{"formula": "Mg4Pt5Al", "sg": "P4/mmm", "xc": "r2SCAN+SOC", "density of states N(E) averaged over approximately EF ± 0.2 eV [states/eV per atom]": 0.261}
{"formula": "Ta2W", "sg": "I4/mmm", "xc": "mBEEF", "density of states N(E) averaged over approximately EF ± 0.2 eV [states/eV per atom]": 0.927, "Fermi velocity averaged over the Fermi surface [10⁵ m/s]": 5.336}
{"formula": "Y3Ag2Al", "sg": "P-3m1", "xc": "r²SCAN", "density of states N(E) averaged over approximately EF ± 0.2 eV [states/eV per atom]": 0.679}
{"formula": "(100)-oriented Ti2Ag3 surface", "sg": "P4/nmm", "case": "10.0 Å thick film", "xc": "r²SCAN", "density of states N(E) averaged over approximately EF ± 0.2 eV [states/eV per atom]": 0.715, "DOS spin polarization near EF [%]": 10.41, "maximum site-projected spin moment [μB]": 1.562}
{"formula": "(100)-oriented TiV2N surface", "sg": "P4/nmm", "case": "6.0 Å thick film", "xc": "r2SCAN+D3(BJ)-ATM", "density of states N(E) averaged over approximately EF ± 0.2 eV [states/eV per atom]": 1.006}
{"formula": "SrZn2Al2", "sg": "I4/mmm", "xc": "r²SCAN", "density of states N(E) averaged over approximately EF ± 0.2 eV [states/eV per atom]": 0.337}
{"formula": "Ta3MnRu2", "sg": "P4/mmm", "case": "(110) surface, 6.4 Å film", "xc": "GGA-PBEsol", "density of states N(E) averaged over approximately EF ± 0.2 eV [states/eV per atom]": 0.891}
{"formula": "(100)-oriented V3Mo surface", "sg": "Immm", "case": "9.0 Å thick film", "xc": "WC", "density of states N(E) averaged over approximately EF ± 0.2 eV [states/eV per atom]": 1.473}